Calculated properties

Crystal; Symmetry; Theory; Formation energy per atom [eV/atom]
calcium rhodium antimonide (Ca2Rh3Sb); #166; BLYP; -0.69
LaSeCl; Pmmn; r2SCAN+rVV10+SOC; -2.51